compound, space group, system, measured, functional, remark, result
silver pertechnetate (AgTcO4), #141, (112) surface plane, -, r2SCAN+rVV10, -, surface energy per unit area 0.38 J/m²
MoIn6O12, #148, -, -, r2SCAN, -, bulk modulus 181 GPa
niobium monoselenide (NbSe), #166, -, -, r2SCAN, the magnetic order is undecided, net magnetization 0.00 μ_B/atom
LiAgCl2, Fd-3m, -, -, r2SCAN+rVV10, -, formation energy per atom -1.38 eV/atom
Ta2Sn2O9, #10, -, -, r2SCAN, -, calculated bandgap 2.69 eV
Sc6CuS8, #225, -, -, r2SCAN, -, bandwidth of hyperbolic dispersion 0.00 eV; chroma √(a*² + b*²) 15; L* value 49; CIELAB red–green component 15; CIE b* 3; smallest eigenvalue of the plasma frequency tensor 4.04 eV
BaPbHf2B4O12, #167, -, -, HSE06, -, calculated bandgap 5.67 eV
In4As3Te, I-42m, -, -, r2SCAN+rVV10, -, volume per atom 31.1 Å3/atom
NaAg3Ti2Se6, Cm, -, -, r2SCAN+rVV10, -, net magnetization 0.00 μ_B/atom
Ta3LaO6, #71, -, -, "a learned potential, on a structure that the potential relaxed and DFT didn't", -, "MLIP-relaxed volume (no DFT relaxation) 12.53 Å3/atom; MLIP formation energy (MLIP-relaxed structure, no DFT relaxation) -2.904 eV/atom; ML-potential decomposition energy (negative if stable, structure relaxed by the potential and not by DFT) 113 meV atom⁻¹"
Co2BeS4, #227, "(111) surface plane, spin-unpolarized", -, r2SCAN, -, surface energy per unit area 1.18 J/m²
Ta4N5, #87, (310) surface plane, -, r2SCAN, -, surface energy per unit area 1.56 J/m²
CsAuSi2Cl6, Pa-3, -, -, r2SCAN, -, volume per atom 30.2 Å3/atom
AlNa5KAs3, #2, -, -, HSE06, -, calculated E_g^dir 1.36 eV
PtFeKO4, #59, -, -, r2SCAN+U, -, "Λ_50 (r2SCAN+U phonon BTE, 300 K) 33.0 nm; relative weight of four-phonon processes in the scattering of heat-conducting phonons at 300 K (r2SCAN+U Boltzmann transport) 7.8 %"
HgCsSbTe3, #9, -, -, r2SCAN, -, formation energy per atom -0.52 eV/atom
Mg3BaGeN4, #8, (001) surface plane, -, r2SCAN, may be polar, surface energy per unit area 1.18 J/m²
Ta2Lu3NaRb4O12, #18, -, -, r2SCANh, -, calculated bandgap 5.00 eV
Sr2EuNb4O8Te, P21/m, -, -, r2SCAN, -, bulk modulus 119 GPa
GaCo4Fe3, #229, -, -, r2SCAN, -, largest atomic magnetic moment 3.05 μB; J_s 1.90 T; Fermi-level spin polarization magnitude 64 %; min(E_non-FM) − E_FM 198 meV per magnetic atom
IrThSb3, #57, (110) surface plane, -, r2SCAN, -, surface energy per unit area 0.78 J/m²
AuSbTe, C2/c, "temperature: 600, bands: hse06, doping: 19", -, "Boltzmann transport in two models of scattering (r2SCAN's bands fitted to HSE06's, with spin-orbit coupling)", -, two-signed thermoelectric power at T = 600 K 0.0 μV K⁻¹
TiZnMgGeN4, #82, -, -, TASK, -, calculated offset of the lowest direct gap above the band gap from the TASK meta-GGA 0.48 eV
Re2Mo10ThPbSe4S12, #2, temperature: 300, -, Boltzmann equation in r2SCAN, -, "isotropic average of the lattice thermal conductivity at 300 K at the r2SCAN level 1.25 W m-1 K-1; κ_lat along the lowest-conductivity axis (T = 300 K, BTE, r²SCAN) 0.92 W m-1 K-1; anisotropy factor κ_lat(max)/κ_lat(min) at T = 300 K from the BTE with the r2SCAN meta-GGA 1.75; mean phonon Γ/ω (r2SCAN, 300 K) 1.3 %; ratio of coherence conductivity κ_c to total lattice thermal conductivity κ_L at 300 K (BTE with the r2SCAN functional) 10.88 %"
vanadium monoxide (VO), #63, -, -, r2SCAN, -, largest atomic magnetic moment 2.02 μB; J_s 0.00 T
Ru3Ge4As3, #229, (111) surface plane, -, r2SCAN, -, electron work function 4.62 eV
VTaCu2Ag2Cs2Te8, #3, -, -, r2SCAN+rVV10, -, bulk modulus 17 GPa
gallium selenide (GaSe), #58, -, GaSe (phase not stated): static permittivity = 6.2 (along c), r2SCANh, -, ε_s 10.8
CaGe, #63, spin-orbit: if heavy, -, r2SCAN, -, "r2SCAN logarithmically averaged phonon energy ħω_log, with the spin-orbit coupling correction if any 16.2 meV; λ⟨ω²⟩ (r2SCAN, with any SOC correction) 95 meV²"
Ti3Al2MgO10, #38, -, -, HSE06, -, formation energy per atom -3.14 eV/atom
D011 nickel trialuminide, -, -, formation enthalpy = -150.6 kJ/mol, r2SCAN, -, formation energy per atom -0.41 eV/atom
Ir2CdSe4, #227, -, -, r2SCAN, -, D_calc 8.75 g/cc; formation energy with respect to competing phases 11 meV atom⁻¹; cohesive energy per atom 4.11 eV/atom